Compound	Space group	Theory	Result
hexagonal Bi6 Mn6 Zn1	P-62m	r²SCAN	largest local moment 4.15 μB; J<sub>s</sub> 0.92 T; spin polarization ratio at the Fermi energy (absolute value) 4 %; ferromagnetic stabilization energy relative to the lowest competing magnetic order 77 meV per magnetic atom
orthorhombic As1 Cu1 Fe1 O5	Pnma	r²SCAN	maximum altermagnetic spin splitting 0.15 eV; average altermagnetic spin splitting 0.015 eV; energy gain of the most stable altermagnetic configuration over the lowest non-altermagnetic one 0.8 meV per magnetic atom
tetragonal N2 Ti1 V1	P4/mmm	r²SCAN	ΔH<sub>f</sub> -1.62 eV atom⁻¹
monoclinic Br6 In1 Na2 Sc1	C2/m	HSE06	computed E<sub>g</sub>^dir 2.23 eV